Simulation summary

At the r²SCAN level, a vanadium atom occupying a Ti lattice site in cubic Ti3Cu (space group Pm-3m) (site fraction 1/24) shows a unit cell dimension a of 3.953 angstrom, an average of the 12 shortest interatomic distances from the doping site of 2.753 angstrom and a change in average atomic volume of -0.778 %.
At the PBEsol level, monoclinic Pt6Te7I (space group Cm) (two dopants in close proximity) (remark: doubtful: the reference from which the result counts may be unsound) shows a pair binding energy (negative = bound) of -0.032 eV.
At the SevenNet-l3i5 (machine-learned potential) level, a neutral Mg vacancy (site 2 of 2) in MgS (space group Pmmn) (72-atom cell, S-rich) shows a defect formation enthalpy ΔH_f of 1.41 eV.
At the PBEsol level, tetragonal IrFe4Ru4 (space group I4/mmm) shows a calculated bandgap energy of 0.00 eV.
At the PET-OMAD-S (machine-learned potential) level, orthorhombic Zr4AgAu3Zn8 (space group Imm2) shows a Hill-averaged shear modulus G_H of 44.54 GPa, an E_Hill of 118.7 GPa, an ω_max(Γ) of the simulation cell of 215.2 cm⁻¹, an excess enthalpy over a mechanical mixture of Cmcm ZrAuZn2 and Cmcm ZrAgZn2 of 0.451 meV/atom, a Poisson's ratio (Voigt–Reuss–Hill average) of 0.332 and a polycrystalline longitudinal sound velocity of 4.213 km/s.
According to PBEsol, Ga substituting for Pb (next to 4 Se and 2 Te) in Pb3SnSe3Te (space group Amm2) (1 in 12) has a calculated HOMO-LUMO energy gap ΔE_HL of 0.000 eV.
According to HISS, a sheet of N2S3Cl2 has a calculated largest gap near E_F of 3.151 eV and a calculated HOMO-LUMO energy gap ΔE_HL of 3.151 eV.
At the PET-OMat-S (machine-learned potential) level, tetragonal Sr4Ru2CoNiSi4 (space group I-42m) shows an ω_max(Γ) of the simulation cell of 414.4 cm⁻¹ and an excess enthalpy over a mechanical mixture of P-4m2 Sr2RuCoSi2 and P-4m2 Sr2RuNiSi2 of -2.935 meV/atom.
According to PBEsol, an Ir atom occupying a Rh lattice site (Ir_Rh) in monoclinic Sr3Au2Rh2Ge4 (space group C2/m) (site fraction 1/6) has a substitution energy of 0.31 eV.
At the PBEsol level, tetragonal MgVRu2 (space group P4/mmm) shows a Debye temperature derived from elastic moduli of 442.4 K.
At the PBEsol level, the (0 1 0) surface plane of orthorhombic Cd3S2Te (space group Imm2) (6.4 Å slab) shows a conduction band minimum below the vacuum level of 4.04 eV.
At the HISS level, the (11-20) surface of InMnVF6 (space group P312) (11.0 Å film) shows a magnetic moment of 0.78 μ_B/atom.
At the rVV10 level, a neutral Se-on-S antisite (Se_S) in trigonal TiPt2S2Se4 (space group P-3m1) (36-atom simulation cell, with respect to the elemental phases) shows a defect formation enthalpy ΔH_f of 0.39 eV.
According to AM05, a Li atom occupying a Si lattice site (Li_Si) in C40 tantalum disilicide (Li doping level: 16.7%) has an average DOS within approximately ±0.4 eV of the Fermi level of 0.502 states/eV per atom.
At the r²SCAN level, a Li atom occupying a Fe lattice site (Li_Fe) (site 2 of 4) in cubic Fe13Ge3 (space group Pm-3m) (site fraction 1/26) shows an average DOS within approximately ±0.4 eV of the Fermi level of 0.696 states/eV per atom, a near-E_F spin polarization of -48.33 %, a net spin magnetic moment per cell of 63.34 μ_B and a largest local magnetic moment (spin contribution) of 2.871 μ_B.
At the HSE06 level, the (110) surface of CaYIr (space group F-43m) (11.9 Å film) (remark: doubtful: it includes the strain energy of another functional's geometry) shows a γ_surf of 0.89 J m⁻².